DFT results

amorphous InGaZnO4 of low density (5.24 g/cm³), O atom (bonded to 2 Ga and 1 Zn at 1.82 to 2.07 Å), defect-free, quenched sample 2 by LAK on r2SCAN geometries (remark: such values missed their lab check; a learned potential made the glass; the sign means little, as η is near 1) => ¹⁷O quadrupole coupling constant (C_Q) -4.48 MHz